Compound & Case & Functional & Remark & Reverse activation barrier from the separately adsorbed products [eV] \\
\hline
dissociation of adsorbed BF2 into adsorbed BF and F on B-precovered Mo(321) (23.4 B atoms per nm²) & 1.11 nm² cell & RPBE//rev-vdW-DF2 & the surface itself rearranges; the layer rearranges into a lower form than its reference; the layer has a lower arrangement that the search missed; the barrier may be too high, as the path starts above the reactants' lowest state & 0.74 \\